First-principles data

Ga2 In2 Se1 Te3 (space group P3m1), neutral In on the Ga site (next to 1 In and 3 Se), supercell size: 32 atoms
functional: MS1
calculated occupied-unoccupied gap: 0.108 eV

WMoAl2N4 (space group P3m1), C substituting for N (next to 4 Al), 1 in 16
functional: N12
calculated occupied-unoccupied gap: 0.000 eV

Hg1 Na2 Se2 (space group I4/mmm), substitutional Cd impurity at the Na site, 1 in every 10 substituted
functional: LDA
calculated occupied-unoccupied gap: 0.000 eV

Cd1 Pb1 Se4 Sn2 (space group Pmmm), neutral Cd on the Sn site, supercell size: 32 atoms
functional: r2SCAN0
calculated occupied-unoccupied gap: 0.000 eV

H4MnPO5F (space group P-1), neutral H vacancy (site 4 of 4), 24-atom cell
functional: HSE06
calculated occupied-unoccupied gap: 2.283 eV
net magnetic moment of the simulation cell (spin only): 9 μB
maximum spin magnetic moment on a single atom: 4.441 μB

Sn3Ge6Si14P (space group P1), close pair
functional: vdW-DF-cx
calculated occupied-unoccupied gap: 0.000 eV

In4PAs2Sb (space group P-4m2), neutral Sb interstitial, 32-atom cell
functional: HSE06
calculated occupied-unoccupied gap: 0.000 eV

Ge4 Si7 Sn1 (space group Cm)
functional: PBEsol
calculated occupied-unoccupied gap: 0.156 eV

Ga1 In1 Se1 Te1 (space group P3m1), neutral In on the Ga site (site 3 of 3), supercell size: 36 atoms
functional: rVV10
calculated occupied-unoccupied gap: 0.024 eV

Bi2Ti4O11 (space group C2/m), V substituting for Ti (site 2 of 2), 1 in 8
functional: HSE06
calculated occupied-unoccupied gap: 2.691 eV
net magnetic moment of the simulation cell (spin only): 1 μB
maximum spin magnetic moment on a single atom: 0.760 μB

Hf1 Pd1 Si1 (space group Pnma), substitutional In impurity at the Si site, 1 in every 8 substituted
functional: HSE06
calculated occupied-unoccupied gap: 0.000 eV

Bi4 S2 Sb2 Te7 (space group P1), substitutional Ge impurity at the Bi site (site 3 of 4), 1 in every 8 substituted
functional: HSE06+D3(BJ)
calculated occupied-unoccupied gap: 0.000 eV

Gd1 O2 Rb1 (space group R-3m), substitutional N impurity at the O site, 1 in every 14 substituted
functional: DD-RSH-CAM
calculated occupied-unoccupied gap: 3.767 eV
net magnetic moment of the simulation cell (spin only): 50 μB
maximum spin magnetic moment on a single atom: 7.000 μB

Ge3 Si8 Sn3 (space group R3m), substitutional As impurity at the Ge site (site 3 of 3), 1 in every 9 substituted
functional: HSE06
calculated occupied-unoccupied gap: 0.000 eV

AgInSe2 (space group R-3m), Ta substituting for Ag, 1 in 13
functional: HSE06
calculated occupied-unoccupied gap: 0.000 eV

fischesserite Ag$_{3}$AuSe$_{2}$, substitutional Mg impurity at the Au site, 1 in every 4 substituted
functional: optB86b-vdW
calculated occupied-unoccupied gap: 0.000 eV

In7AlSb8 (space group Amm2), neutral Al interstitial, 32-atom cell
functional: mBEEF
calculated occupied-unoccupied gap: 0.000 eV

Cd2 Hg2 S1 Se3 (space group P3m1), substitutional Te impurity at the S site, 1 in every 4 substituted
functional: PBEsol
calculated occupied-unoccupied gap: 0.000 eV

Ba1 N3 W1 (space group P1), substitutional C impurity at the N site (site 6 of 6), 8.33% C substitution
functional: r²SCAN
calculated occupied-unoccupied gap: 0.097 eV

In2Si2O7 (space group Fd-3m), Zn substituting for In, 1 in 8
functional: DD-RSH-CAM
calculated occupied-unoccupied gap: 0.000 eV
net magnetic moment of the simulation cell (spin only): 1 μB
maximum spin magnetic moment on a single atom: 0.208 μB

Hf2ZrS2Se4 (space group P-3m1), Ta substituting for Zr, 1 in 4
functional: RS-DDH
calculated occupied-unoccupied gap: 0.000 eV

skutterudite IrAs$_{3}$, substitutional Pd impurity at the Ir site, 1 in every 8 substituted
functional: r²SCAN
calculated occupied-unoccupied gap: 0.000 eV

Y2VO5 (space group C2/c), Fe substituting for V, 1 in 4
functional: PBEsol
calculated occupied-unoccupied gap: 0.000 eV

Ge4 Si7 Sn5 (space group Pm), neutral Ge vacancy (site 3 of 4), supercell size: 32 atoms
functional: HSE06
calculated occupied-unoccupied gap: 0.000 eV